## D03-ordered triiron aluminide, +1.2% biaxial strain in the (111) plane
r²SCAN+SOC results
N(E) within ~0.2 eV of E$_{F}$: 0.866 states/eV per atom
highest spin moment of any atom: 2.635 μ_B
magnitude of the largest atomic orbital magnetic moment: 0.072 μ_B
expt.: unstrained Fe3Al (Fm-3m): ordered moment = 2.2 μB (for Fe, Fe site with eight Fe neighbours)

## IrBa in R$\bar{3}$m, at 6 GPa
r²SCAN+D3(BJ) results
N(E) within ~0.2 eV of E$_{F}$: 0.678 states/eV per atom
Fermi velocity averaged over the Fermi surface: 2.795 10⁵ m/s
highest spin moment of any atom: 0.000 μ_B

## CrW$_{5}$ in P4/mmm, on the lattice of V5Cr
r²SCAN+rVV10 results
N(E) within ~0.2 eV of E$_{F}$: 0.453 states/eV per atom

## TiTa$_{2}$N$_{3}$ in Cm
r²SCAN results
N(E) within ~0.2 eV of E$_{F}$: 0.544 states/eV per atom
free-carrier plasma energy averaged over all directions: 3.518 eV
direction-averaged resistivity scaling figure of merit (ρ$_{0λ}$): 12.86 10⁻¹⁶ Ω m²

## Cu$_{4}$PtCoMg$_{2}$ in I4/mmm
WC results
remark: not the ground state
N(E) within ~0.2 eV of E$_{F}$: 0.495 states/eV per atom
spin polarization P close to the Fermi level: -55.39 %
highest spin moment of any atom: 1.069 μ_B

## Sc3Ir2Ag in P4/mmm
MS-PBEl results
remark: doubtful
N(E) within ~0.2 eV of E$_{F}$: 0.381 states/eV per atom

## Pt$_{2}$V in Cmcm
PBEsol results
N(E) within ~0.2 eV of E$_{F}$: 0.933 states/eV per atom

## Ni2AuSn2 in P3m1
HSE12 results
N(E) within ~0.2 eV of E$_{F}$: 0.267 states/eV per atom

## ordered W$_{1.5}$Mo$_{1.5}$Al in R32
mBEEF results
N(E) within ~0.2 eV of E$_{F}$: 0.429 states/eV per atom

## Cu$_{4}$YSi$_{2}$ in I4/mmm
r²SCAN results
N(E) within ~0.2 eV of E$_{F}$: 0.284 states/eV per atom

## HfYSb in P4/nmm
HSE06 results
N(E) within ~0.2 eV of E$_{F}$: 0.630 states/eV per atom

## L10 FeNi, +1.2% shear strain between [001] and [100]
r²SCAN+SOC results
N(E) within ~0.2 eV of E$_{F}$: 0.637 states/eV per atom
highest spin moment of any atom: 2.925 μ_B
magnitude of the largest atomic orbital magnetic moment: 0.043 μ_B
expt.: unstrained Fe0.5Ni0.5 (alloy, Fm-3m): ordered moment = 2.54 μB (single crystal, for Fe, 300 K, disordered, neutron scattering)